First-principles data

[PET-OMat-S (machine-learned potential)] Fe6Hf2Sn3Ti [Immm]: bulk elastic modulus = 177 GPa
[vdW-DF-C09] F6HgLiRb [P312]: bulk elastic modulus = 29 GPa
[HISS] BaGa2Se2Te2 [Cccm]: bulk elastic modulus = 27 GPa
[hybrid DFT (HSE06)] Au2CuNi [Pmmm]: bulk elastic modulus = 154 GPa
[SevenNet-0 (machine-learned potential)] C2NbTa [R3m]: bulk elastic modulus = 285 GPa
[MACE-MPA-0+D3(BJ) (machine-learned potential)] Ba3HfO9PbSn [P3m1]: bulk elastic modulus = 138 GPa
[HISS] Cd2CuInS4 [I-42m]: bulk elastic modulus = 67 GPa
[PET-MAD-S 1.6 (machine-learned potential)] Al4BGaP6 [Cm]: bulk elastic modulus = 89 GPa